Computed values

formula; space group; system; method; remark; result
Mg2O7Ta2; C2/m; -; MACE-MPA-0 (machine-learned potential); -; volume 14.1 Å3/atom
CdMgRh8Sn2Zn4; I4/mmm; fixed MgCdRh8Zn4Ge2 cell; SevenNet-l3i5 (machine-learned potential); -; "shear modulus (VRH average) 46.58 GPa; Hill Young's modulus EH 130.6 GPa; C11 256.5 GPa; C12 203.2 GPa; C13 210.0 GPa; C33 237.2 GPa"
Pb5CdSe3S3; P4/mmm; -; PET-MAD-S 1.6 (machine-learned potential); -; volume 27.2 Å3/atom
ScHf2NbO8; I-4m2; -; HSE06; -; average electron effective mass 1.10 m_0
CaLa2Mg3Ni4; C222; -; HSE06; doubtful: it includes the strain energy of another functional's geometry; enthalpy of formation -0.13 eV atom⁻¹
NbSe4V; Pm; -; HSE06+D3(BJ); -; largest atomic spin magnetic moment 1.543 Bohr magnetons
AsAuCs2; Cmcm; fixed Cs2AuSb cell; TASK; -; average electron effective mass 0.57 m_0
TaVO4; Pmn21; on the lattice of TaNbO4; SCAN; -; magnetic moment 0.33 Bohr magnetons per atom
Ni3SbSn2; P4/mmm; -; r²SCAN; doubtful; DOS within ~0.2 eV of EF 0.393 states/eV per atom
Co5Ni3Pt2; Amm2; -; HSEsol; -; calculated bandgap 0.00 eV
La2Pt; R-3m; -; r²SCAN; doubtful: it relaxed to a cell whose proportions differ from the given one's by over 8%; volume 33.7 Å3/atom
CoCr3; Pm-3n; -; HSEsol; -; calculated bandgap 0.00 eV
Fe3Ni5; P4/mmm; -; r²SCAN; -; volume 11.0 Å3/atom
Ca2NCl; R-3m; -; PBEsol; -; low-frequency dielectric constant 13.4
vacancy-ordered double perovskite potassium chlorostannate; Fm-3m; -; WC; -; average electron effective mass 0.41 m_0
Cr2Mo2NbTa; Imm2; -; r²SCAN; -; "density 10.24 g/cc; mean distance to the closest neighbouring atom 2.654 Å; a-axis length 5.013 Å; b 5.180 Å; unit-cell parameter c 7.113 Å; Mo-site bond length averaged over the 6 nearest neighbours 2.551 Å"
LaPdSi2; Cmcm; -; HISS+SOC; doubtful: the k-mesh, or the interpolation on it, may be too coarse; DOS within ~0.2 eV of EF 0.320 states/eV per atom
GaPd5Zr; P4/mmm; -; rSCAN; -; calculated bandgap 0.00 eV
Ru7Rh2Ni; P3m1; -3% biaxial strain in the (0001) plane; r²SCAN; -; "DOS within ~0.2 eV of EF 0.930 states/eV per atom; strain energy Es 53.09 meV per atom; mean in-plane stress (negative in compression) -22.93 GPa"
LaCu2AsP; Fmm2; -; AM05; -; calculated bandgap 0.00 eV
lanthanum orthoantimonate; I4_1/a; -; HSE06; -; calculated bandgap 4.59 eV
InGa3P2Sb2; Cmm2; P1 order; TM; doubtful: it includes the strain energy of another functional's geometry; energy difference ΔE with respect to the Cmm2 ordered configuration 0.004 meV per atom
Fe4NiPt4; I4/mmm; -; HSE06; -; magnetic moment 1.74 Bohr magnetons per atom
Sn6Ge5Si; P3m1; -1.6% biaxial strain in the (0001) plane; PBEsol; doubtful; strain energy Es 4.622 meV per atom